Calculated properties

ZrVO$_4$F (C2/m)
functional: r²SCAN
bulk modulus: 130 GPa

K$_2$CeW$_3$O$_{12}$ (R$\bar{3}$m)
functional: r2SCAN + spin-orbit coupling
valence spin splitting: 0.00 meV
valence spin splitting coefficient α: 0.00 eV Å
conduction spin splitting: 0.00 meV
conduction spin splitting coefficient α: 0.00 eV Å